According to HSE06, P_Ge–Y_Ge in alpha-quartz GeO2 (charge +1, spin 1/2, about C1 symmetry, nucleus: Ge with 4 O at 1.71 to 1.77 Å, 4.04 Å from the atom with the most spin) (remark: a lower, rearranged state exists; the isotropic part lacks core polarization) has a smallest-magnitude principal value of the ⁷³Ge hyperfine tensor of 1.05 MHz, an intermediate-magnitude principal value of the ⁷³Ge hyperfine tensor of 1.21 MHz and a ⁷³Ge principal hyperfine coupling constant (largest in magnitude) of 1.28 MHz.

At the HSE06 level, a vacancy of Ge next to interstitial H in diamond-cubic Ge in Fd-3m (at the measured lattice, charge -2, spin 1/2, about Cs symmetry, nucleus: Ge with 3 Ge at 2.47 to 2.54 Å and 1 H at 2.64 Å, with the most spin, mean of 2 alike) (remark: probably depends on the cell's size; sensitive to the k-mesh; the isotropic part lacks core polarization) shows a smallest-magnitude principal value of the ⁷³Ge hyperfine tensor of -165 MHz, an intermediate-magnitude principal value of the ⁷³Ge hyperfine tensor of -167 MHz and a ⁷³Ge principal hyperfine coupling constant (largest in magnitude) of -187 MHz.